CaIrO3-type Al2O3 (Cmcm, #63) / HSE06 / calculated least direct gap: 6.49 eV; vs lab value: Al2O3 (hR10, R-3c): band gap 8.7 eV (ceramic, >99% purity)
CuTe2Br (P21/c, #14) / HSE06 / calculated least direct gap: 1.58 eV; vs lab value: optical gap 1.2 eV (single crystal, 298 K, spectral reflectance)
KAgTe2 (P4/mbm, #127) / r²SCAN / calculated least direct gap: 0.82 eV
ZnB2Se4 (I-4) / HSE06 / calculated least direct gap: 3.26 eV